PBEsol+SOC gives Al₅Pt₄Ir (space group P4/m, no. 83) (remark: doubtful) a DOS near EF (about ±0.2 eV) of 0.322 states/eV per atom.
MACE-MPA-0 (machine-learned potential) gives MgNaRbO₂ (space group C2/c, no. 15) ((001) in-plane biaxial strain of -1.5%) an E(ε) − E(0) of 2.198 meV atom⁻¹ and an average in-plane stress (tensile positive) of -1.452 GPa.
DFT (PBEsol) gives AlGaHgTe₂Se₂ (space group C2, no. 5) (remark: doubtful) a static dielectric constant of 13.6.
DFT (PBEsol) predicts that Ba2TlTaO6 (space group Fm-3m) (+1.6% uniaxial strain along [001], other dimensions held) has a lowest zone-centre optic mode frequency (negative when imaginary) of -114.9 1/cm.
DFT (r2SCAN) gives Ga₂CdZr (space group P4/mmm, no. 123) a lowest zone-centre optic mode frequency (negative when imaginary) of 110.1 1/cm.
DFT (PBEsol) predicts that Hg₄CdTe₅ (space group I4̄m2, no. 119) has an average volume per atom of 34.5 Å³/atom.
MS-PBEl gives Lu2RhNi (space group P4/mmm) a formation energy per atom of -0.67 eV/atom.
hybrid DFT (HSE06) predicts that YTaN2O (space group Pmc21) has a density of 8.316 g cm⁻³, an average nearest-neighbor distance of 2.024 angstrom, a cell parameter a of 3.948 angstrom, a lattice parameter b of 5.556 angstrom, a cell parameter along the c axis of 5.714 angstrom and an average distance from the Y site to its 6 nearest neighbors of 2.444 angstrom.
PET-OMat-S (machine-learned potential) predicts that PtRh₂ScB (space group P4/mmm, no. 123) (remark: without LO-TO splitting) has a highest optical phonon frequency at Γ of 611 1/cm.
PET-OMAD-S (machine-learned potential) predicts that HfSr₆O₈ (space group Fm3̄m, no. 225) has a vL (polycrystal) of 5.643 km/s, a S-wave velocity of the polycrystalline material of 3.328 km/s and a Debye temperature from elastic constants of 427.1 K.
DFT (PBEsol) gives InLi₂AsS₄ (space group I4̄2m, no. 121) a formation energy per atom of -0.61 eV/atom.
SG4 predicts that CuNiBa (space group P6̄m2, no. 187) has an elastic stiffness constant C13 of 32.06 GPa, an elastic stiffness constant C33 of 74.11 GPa, an elastic stiffness constant C44 of 24.48 GPa, an isotropically averaged Drude plasma energy of 3.637 eV, a basal-plane Drude plasma energy ħω_p of 3.993 eV and an intraband plasma energy for polarisation parallel to the c axis of 2.791 eV.
hybrid DFT (HSE06) gives AuCaSrSb (space group F4̄3m, no. 216) (-0.75% [100] uniaxial strain) an average volume per atom of 28.6 Å³/atom.
hybrid DFT (HSE06) predicts that marcasite-type RuSb2 (space group Pnnm) (remark: without LO-TO splitting) has a highest optical phonon frequency at Γ of 259 1/cm.
DFT (PBEsol) predicts that Cd₂Nb (space group P6/mmm, no. 191) has a lowest zone-centre optic mode frequency (negative when imaginary) of 47.37 1/cm.
DFT (r2SCAN) gives rocksalt CaO a cell parameter a of 4.809 angstrom, a density of 3.349 g cm⁻³, an average nearest-neighbor distance of 2.405 angstrom, a shortest Ca–neighbor distance in the first coordination shell of 2.405 angstrom and a longest Ca bond length in the first coordination shell of 2.405 angstrom. In experiments on it, a = 4.81 Å (cubic, powder, 298 K, X-ray diffraction) and the density is 3.34 g/cm³ (cubic, 298 K).
DFT (PBEsol) gives Tl₂RuIr₃Sc₆ (space group I4mm, no. 107) a calculated bandgap energy of 0.00 eV.
B3PW91 gives Al₂In₃P₃As₂ (space group Imm2, no. 44) a calculated min. direct gap of 1.905 eV.
M11-L gives GaAs (space group P4₂/mnm, no. 136) a calculated bandgap energy of 0.89 eV. In experiments on GaAs (cubic, F-43m), the band gap is 1.42 eV (direct).
hybrid DFT (HSE06) predicts that Mg₈Te₇O (space group P3m1, no. 156) has a calculated bandgap energy of 1.58 eV.
hybrid DFT (HSE06) gives Zn₃MgSe₂Te₂ (space group Amm2, no. 38) an electron effective mass m* of 0.15 m_0.
HSE06+BSE predicts that Al₄SrBaS₄Se₄ (space group C222, no. 21) (at a pressure of 6 GPa) has a refractive index at λ = 589 nm from the Bethe–Salpeter equation of 2.542.
DFT (PBEsol) predicts that InPtHfLi (space group F4̄3m, no. 216) has an electron effective mass m* of 1.28 m_0.
hybrid DFT (HSE06) gives CrB₃ (space group R3̄m, no. 166) (constrained to the ReB₃ lattice) a lowest zone-centre optic mode frequency (negative when imaginary) of 193.5 1/cm.
DFT (PBEsol) predicts that CsNbO3 (space group R3m) (remark: doubtful) has a hole effective mass (harmonic mean over directions) of 2.159 m_0.
DFT (LDA) gives Bi₂GaBaLi (space group I4̄m2, no. 119) an average volume per atom of 28.4 Å³/atom.
PET-OMat-S (machine-learned potential) gives Ti₈Si₅C (space group I4̄, no. 82) a B0 of 133 GPa.
PET-MAD-S 1.6 (machine-learned potential) predicts that Sn₂InPtBa (space group Imm2, no. 44) has a lowest zone-centre optic mode frequency (negative when imaginary) of 59.93 1/cm.
DFT (PBEsol) predicts that CsRbTeF6 (space group P3) has an elastic stiffness constant C33 of 27.53 GPa, an elastic stiffness constant C44 of 10.92 GPa, a polycrystalline Poisson's ratio ν (Hill average) of 0.321, a vL (polycrystal) of 2.707 km/s, a S-wave velocity of the polycrystalline material of 1.390 km/s and a Debye temperature from elastic constants of 174.2 K.
hybrid DFT (HSE06) predicts that MgHgSe₂ (space group Pmc2₁, no. 26) (ε_biax = +3.6% in the (001) plane, all other strains zero) has a calculated bandgap energy of 1.37 eV.
DFT (r2SCAN) predicts that CuLaGe₂Si (space group I4mm, no. 107) has a DOS near EF (about ±0.2 eV) of 0.317 states/eV per atom, an isotropically averaged Drude plasma energy of 5.798 eV, a basal-plane Drude plasma energy ħω_p of 6.808 eV, an intraband plasma energy for polarisation parallel to the c axis of 2.860 eV, an orientation-averaged ρλ product of 13.78 10⁻¹⁶ Ω m² and an ab-plane ρ × λ of 10.27 10⁻¹⁶ Ω m².
SevenNet-l3i5 (machine-learned potential) predicts that MnSiAl (space group P42/mmc) has a lowest zone-centre optic mode frequency (negative when imaginary) of 94.95 1/cm.